DFT results

K2CaI4 [C2/m] by PET-MAD-S 1.6 (machine-learned potential) (remark: without LO-TO splitting) → top zone-centre optical mode 180 1/cm